Calculated properties

1. amorphous In-Ga-Zn oxide (In:Ga:Zn = 5:1:6), Zn atom (neighbours O at 1.94, 1.98 and 2.01 Å; H at 1.71 Å; nearest metal Zn at 3.01 Å; 1.71 Å from the defect) at an O vacancy holding two H (charge +2; as one H on metal and a hydroxyl; the missing O was bonded to 4 Zn; nearest metals Zn at 1.9 Å, Zn at 1.9 Å, Zn at 2.0 Å, Zn at 2.0 Å and Ga at 3.6 Å): r²SCAN (remark: such values missed their lab check; a learned potential made the glass) nuclear quadrupole coupling constant C_Q of ⁶⁷Zn -12.7 MHz, quadrupolar asymmetry parameter η_Q 0.07
2. substrate-free (100) slab of 6 cation planes cut from body-centered tetragonal AlN (space group P42/mnm), indexed on a 5.3 × 5.3 × 3.1 Å cell, 2×1 cell, with 2 H2O taken up on each face per 33 Å² cell: PBEsol on r²SCAN+rVV10 geometries (remark: not checked against measurements) energy relative to bulk wurtzite (P63mc) and isolated H₂O at 0 K -69.6 meV per cation, energy of the parent crystal relative to bulk wurtzite (P63mc) 76.8 meV per cation
3. a-SiO₂ (4.1 OH/nm²), C atom (in C3H9OSi; bonded to 2 H, O and C) of the adsorbed product of the step O-H* + SiHMe(OEt)2 → O-SiHMe(OEt)* + EtOH, coverage 0.69 per nm²: PBEsol ΔSCF on r²SCAN+rVV10 geometries (remark: not checked against measurements; one small patch, and a learned potential made the glass; the surface is metastable, as it has a lower form; the product may have lower forms) core-level C 1s binding-energy shift (relative to C bonded to 2 H, O and C in gaseous SiHMe(OEt)2) -0.09 eV
4. aqueous [Ge(C6H5O)(OH)4]⁻, trigonal bipyramidal, singlet, ligand bound by 1 phenolic O; ligand, in any protonation state: phenolate: B3LYP-D4/C-PCM with no outer waters largest harmonic wavenumber 3810 cm^-1
5. zinc-blende ZnSe, B_{Se}: r²SCAN with HSE06 band edges (remark: a further charge may be stable) most positive stable charge state 3 e
6. o-hafnium oxide in Pca2₁, (Hᵢ–Ti_{Hf}) defect complex, charge 0, spin 1/2, about C1 symmetry, nucleus: Ti with 7 O at 2.08 to 2.34 Å and 1 H at 2.30 Å, part of the defect and with the most spin: r²SCAN on HSE06 geometries (remark: transition-metal guests' couplings missed their lab check; much of the isotropic part may be the PAW potential's error; the electron may be partly the host's own; the orbital term is left out, and may be large; in a test radical the isotropic part was over 25% off the all-electron value) A_iso(⁴⁷Ti) 26.1 MHz
7. Rh (rhodium) in Fm3̄m, freestanding (110) thin film (t = 1.21 nm), 9 atomic layers, with 9.8 N atoms/nm² adsorbed in an ordered layer on the top face, 300 K, current along [1-10]: PBEsol on rescaled r²SCAN geometries (remark: not checked against measurements; functionals differ widely on its moments) width-normalised ballistic conductance for a chemical potential shift of -0.2 eV 25.1 G₀/nm, width-normalised ballistic conductance for a chemical potential shift of -0.1 eV 25.0 G₀/nm, width-normalised ballistic conductance for a chemical potential shift of +0.1 eV 22.2 G₀/nm, width-normalised ballistic conductance for a chemical potential shift of +0.2 eV 23.1 G₀/nm
8. InGaZnO₄ (IGZO) in P2/m, (Fᵢ–W_{In}) defect complex, with its cations ordered, on the In site with 6 O neighbours at a mean 2.19 Å, net spin 0 μB at charge +2 and 1 μB at charge +1, in a metastable form at charge +1: HSE06 + one-dimensional multiphonon theory (remark: such values missed their lab check badly, and real capture can be far faster) hole capture coefficient C_p at 300 K by direct multiphonon capture, initial charge state +1 9.5e-18 cm³/s
9. Ru (ruthenium) in Fm3̄m, in shear on (111) along [11-2], other stresses relaxed: r²SCAN (remark: this method missed its lab check; in r2SCAN an instability sets in before the peak) τ_ideal (true shear stress, first peak) 23.9 GPa, normalized ideal shear strength τ_max/G 0.156
10. O vacancy with added F near the amorphous La₂O₃/amorphous SiO₂ interface, 6.1 Å into the amorphous La2O3 from interface 1: r²SCAN (remark: one site in one model; includes a wider rearrangement of the stack; involves a charge at which the stack's own anions bond to each other; the same calculation in HSE06 missed its lab check) (+3/+1) charge transition level above the a-La₂O₃ VBM 0.65 eV
11. LaAlO₃ in non-crystalline form, one H2 molecule, at one cell's bottleneck, in a ring of 2 Al, 2 La and 4 O atoms, centred 1.13 Å from the nearest atom of the undisturbed glass, closest contact H to O 1.87 Å: transition-state theory on r²SCAN+rVV10 (remark: not checked against measurements; a learned potential made the glass; bonds of the glass change; for the intact gas, which may also react with the glass; uncertain by an order of magnitude or more; a real film may be far more permeable) decadic logarithm of the gas permeability coefficient in mol·m⁻¹·s⁻¹·Pa⁻¹ for that cell at infinite dilution and 25 °C -37.4, decadic logarithm of the gas permeability coefficient in mol·m⁻¹·s⁻¹·Pa⁻¹ for that cell at infinite dilution and 200 °C -28.6, decadic logarithm of the gas permeability coefficient in mol·m⁻¹·s⁻¹·Pa⁻¹ for that cell at infinite dilution and 400 °C -24.2
12. reactant complex of the gas-phase silylation Ti(N(CH3)2)4 + SiH2Cl2 → Ti(N(CH3)2)3(SiHCl2) + HN(CH3)2, singlet: ωB97X-D3(BJ) entropy difference ΔS vs. free reactants (298 K, 1 bar) -203.5 J/(mol K), r_Ti–Cl (extra reactant–reactant bond) 2.73 Å, Mayer bond index of the additional Ti–Cl bond joining the two reactants 0.36, r_N–Si (extra reactant–reactant bond) 1.97 Å, Mayer bond index of the additional N–Si bond joining the two reactants 0.61, Hirshfeld group charge Q of the atoms originating from the first reactant 0.21 e